DFT results

| Formula | Space group | Functional | Mean atomic volume [Å³/atom] |
|---|---|---|---|
| K2NbO3(OH) | Pc, no. 7 | r2SCAN meta-GGA | 13.4 |